Computed values

Hf2CSn MAX phase [P63/mmc], O substituting for C, 1 in 8 by DFT-PBEsol (remark: doubtful) -> ΔE_sub -2.4 eV
LiRhF6 [No. 148], Ir(Rh), 1 out of 4 by DFT-PBEsol (remark: doubtful: it includes the strain energy of another functional's geometry) -> ΔE_sub -0.7 eV
defect pyrochlore silver metaantimonate, Sn(Sb), 1 out of 8 by DFT (r2SCAN) -> ΔE_sub 1.1 eV
Li4Ag2ZnGe [No. 160], Si(Ge), 1 out of 4 by PET-MAD-S 1.6 (machine-learned potential) -> ΔE_sub 0.2 eV
KCdSb [P4/nmm], In substituting for Cd, 1 in 8 by DFT-PBEsol -> ΔE_sub 0.2 eV
CoCuSi4 [R-3m], Ag substituting for Cu, 1 in 4 by vdW-DF-C09 (remark: doubtful: it includes the strain energy of another functional's geometry) -> ΔE_sub 1.4 eV
GeSi7 [P21/m], Ga substituting for Si (site 4 of 7), 1 in 28 by DFT (LDA) -> ΔE_sub 0.6 eV
In2GaAlAs4 [R3m], Pb substituting for Ga, 1 in 4 by DFT (LDA) (remark: doubtful: it includes the strain energy of another functional's geometry) -> ΔE_sub 1.2 eV
Y3AlN4 [No. 166], C(N) (next to 6 Y), 1 out of 16 by DFT-PBE (remark: doubtful: it includes the strain energy of another functional's geometry) -> ΔE_sub 4.2 eV
CsBa2PI2 [P-6m2], S substituting for I, 1 in 8 by DFT (r2SCAN) -> ΔE_sub 1.0 eV
TiMoP2 [No. 44], S(P) (next to 4 Mo and 2 Ti), 1 out of 18 by PET-OMat-S (machine-learned potential) -> ΔE_sub 0.0 eV
Cd2MgZnS3Te [Pm], In substituting for Cd (next to 3 S and 1 Te), 1 in 8 by DFT-PBEsol -> ΔE_sub 1.1 eV
SiGe [No. 44], Sb(Ge), 1 out of 16 by r²SCAN+rVV10 (remark: doubtful: it includes the strain energy of another functional's geometry) -> ΔE_sub 0.9 eV
GaAlP2 [No. 115], Hg(Ga), 1 out of 8 by DFT-PBEsol (remark: doubtful) -> ΔE_sub 1.9 eV
In5AlP4As2 [No. 8], Pb(In) (site 5 of 5), 1 out of 15 by DFT-PBE (remark: doubtful) -> ΔE_sub 1.2 eV
LaRu3Si2 [No. 191], Ba(La), 1 out of 9 by DFT (r2SCAN) (remark: doubtful) -> ΔE_sub 1.6 eV
NbMoS2Se2 [No. 156], Cl(Se) (next to 3 Mo), 1 out of 8 by PBE+D3(BJ) -> ΔE_sub 0.3 eV
CdMg3O4 [No. 38], In(Cd), 1 out of 4 by DFT-PBEsol -> ΔE_sub -0.3 eV
Cd2Zn3O5 [No. 8], Cl(O) (site 2 of 5), 1 out of 15 by MACE-MPA-0+D3(BJ) (machine-learned potential) -> ΔE_sub 1.0 eV
Ti8C5 [No. 166], N(C) (site 2 of 3), 1 out of 10 by DFT-PBE -> ΔE_sub -1.9 eV
NbW3S8 [No. 25], As(S) (site 3 of 4), 1 out of 16 by MACE-MPA-0 (machine-learned potential) (remark: doubtful: it includes the strain energy of another functional's geometry) -> ΔE_sub 1.6 eV
SiO2 (silicon(IV) oxide) [No. 1], As(O) (site 3 of 8), 1 out of 16 by MACE-MPA-0 (machine-learned potential) -> ΔE_sub 6.3 eV
SrGa2 (strontium digallide) [No. 191], Ca(Sr), 1 out of 8 by DFT (r2SCAN) -> ΔE_sub 0.1 eV
Mo3NbS4Se4 [P3m1], I substituting for Se (site 1 of 4), 1 in 12 by PET-OMAD-S (machine-learned potential) (remark: doubtful: it includes the strain energy of another functional's geometry) -> ΔE_sub 1.1 eV
Y3Si2I [No. 164], P(Si), 1 out of 8 by SevenNet-0 (machine-learned potential) (remark: doubtful: it relaxed to a cell whose proportions differ from the given one's by over 8%) -> ΔE_sub -2.1 eV
In3Ga2AlP6 [P1], Cd substituting for In (site 1 of 2), 1 in 9 by DFT-PBE (remark: doubtful: it includes the strain energy of another functional's geometry) -> ΔE_sub 1.0 eV
NaCl-type yttrium monoantimonide, La(Y), 1 out of 16 by PET-OMAD-S (machine-learned potential) -> ΔE_sub 0.4 eV
MgZnO2 [No. 12], P(O) (next to 3 Mg and 3 Zn), 1 out of 16 by SevenNet-0 (machine-learned potential) -> ΔE_sub 5.6 eV
Al7PAs6 [Cm], Ge substituting for Al (site 1 of 4), 1 in 14 by DFT-PBE -> ΔE_sub 1.7 eV
NbMoSSe3 [No. 156], P(S), 1 out of 4 by DFT-PBE (remark: doubtful: it includes the strain energy of another functional's geometry) -> ΔE_sub 1.7 eV
Ti2CN [No. 166], O(C), 1 out of 7 by DFT-PBEsol -> ΔE_sub -3.8 eV
Ta2O5 (ditantalum pentoxide) [No. 65], Ti(Ta), +0.8% biaxial strain in the (001) plane, 1/12 doping by PET-MAD-S 1.6 (machine-learned potential) -> ΔE_sub 1.4 eV